crystal, symmetry, method, average volume per atom [A^3/atom]
rhombohedral ordered Mg₀.₄Cd₀.₆Se, R3̄m, DFT (PBEsol), 21.5